Simulation summary

r2SCAN+rVV10 run on amorphous SiO₂ surface with OH at an areal density of 4.1 nm⁻², O atom (in a molecule with no bond to the surface; bonded to C; accepting 2 H bonds from O) of intact adsorbed tBuCOOH, areal coverage of 0.69 per square nanometer (remark: one small patch, and a learned potential made the glass; the surface is metastable, as it has a lower form) finished: r(O-C) = 1.23 Å, d_min(H···A) for H-bonds accepted from O = 1.74 Å, z coordinate relative to the highest non-hydrogen atom of the slab without adsorbate = -0.1 Å